Task: estimate the r2SCAN+SOC result for La2PdSn3 intermetallic (Cm).
Answer: volume 26.7 Å3/atom